Calculated properties

HSE06+SOC run on MgBeSi2P4 [I-4, tetragonal], CB electrons finished: max. power factor/τ (T = 300 K) = 7.4 ×10¹⁰ W/(m K² s), max. power factor/τ (T = 600 K) = 25 ×10¹⁰ W/(m K² s), max. power factor/τ (T = 900 K) = 49 ×10¹⁰ W/(m K² s)
r²SCAN+U run on Ba3VO5 [I4/mcm, tetragonal] finished: theoretical electronic band gap = 1.0 eV
DFT (r2SCAN) run on MgB12C2 [C2/c, monoclinic], at 300 K finished: cubic anharmonicity of the forces at classical thermal amplitudes as a percentage of the harmonic term = 11, four-phonon percentage of the total scattering rate of heat-carrying phonons = 4, coherence contribution to lattice thermal conductivity in percent = 2
r²SCAN+rVV10 run on MnPS3 [P-31m, trigonal] finished: rms vibrational amplitude of manganese along a single axis at T = 0 K = 0.053 angstrom, rms vibrational amplitude of phosphorus along a single axis at T = 0 K = 0.046 angstrom, rms vibrational amplitude of sulfur along a single axis at T = 0 K = 0.054 angstrom
DFT (r2SCAN) run on Al2O3 [Pbca] finished: cV(298 K) = 0.773 J/g·K
r²SCAN+U and HSE06 run on γ-LiFeO2 finished: electronic part of the relative permittivity (εel) = 5.06, phonon contribution to the static permittivity = 23.1, refractive index = 2.25, birefringence δ = 0.134, sub-bandgap reflectance = 0.148, electronic polarisability = 4.91 Å³ per formula unit; vs measured: LiFeO2 (phase not stated): refractive index 2.4 (at 589 nm)
r²SCAN+rVV10 run on Sr2ZnP2 [Cmc21] finished: energy above the convex hull = 0.0 meV/atom, E_coh per atom = 3.65 eV/atom, ρ = 4.02 g cm⁻³
DFT (r2SCAN) run on HfTi3N4 [Pm-3m, cubic] finished: superconducting Tc for a Coulomb pseudopotential of 0.10 = 17 K, superconducting Tc for a Coulomb pseudopotential of 0.16 = 11 K